We ran ωB97X-D3(BJ) on the gas-phase protolysis ScBr3 + (CH3)2NNH2 → Sc(CH3N(CH3)NH)Br2 + HBr and found that its interatomic distance R(Sc-N) of the newly created bond in the first product is 1.94 Å, its Mayer bond order of the new Sc-N bond in the first product is 1.28, its first product's Hirshfeld charge on scandium is 0.55 e, its d(H–Br) of the new bond in the second product is 1.42 Å and its MBO of the newly formed H–Br bond in product 2 is 0.99.